DFT results

LiGdSi₂N₄ in I4̄ | r2SCAN | volume: 11.2 Å³ per atom
KZr10O2N9 in R3m | r2SCAN | volume: 12.4 Å³ per atom
Te6S3O20 in Pm | r²SCAN+D4 | volume: 14.9 Å³ per atom
MgMn6Si6 in P6/mmm | r2SCAN | volume: 13.1 Å³ per atom